Calculated properties

Calculations on antiperovskite SnSr₃O (Pm3̄m) with GW (G₀W₀@HSE06) yield a computed band gap Eg of 0.4 eV.
With HSE06 hybrid DFT, we obtain for AmB₂H₈ (Fdd2) a computed band gap Eg of 1.8 eV.
Calculations on V₄PdS₈ (I4̄m2) with HSE06 hybrid DFT yield a computed band gap Eg of 0.0 eV.
Calculations on CuC₁₀N₂H₆I₄Br₂ (P1̄) with HSE06 hybrid DFT yield a computed band gap Eg of 2.5 eV.
Calculations on Rb3LiCr2Br9 (P-3m1) with HSE06 hybrid DFT yield a computed band gap Eg of 0.4 eV.
Calculations on TlGeIBr₂ (Cm) with HSE06 hybrid DFT yield a computed band gap Eg of 1.1 eV.
Calculations on ZrNa₈P₄ (Fd3̄m) with r2SCAN meta-GGA yield a computed band gap Eg of 2.0 eV.
With HSE06 hybrid DFT, we obtain for Ge₂V₂O₇ (C2/c) a computed band gap Eg of 3.5 eV.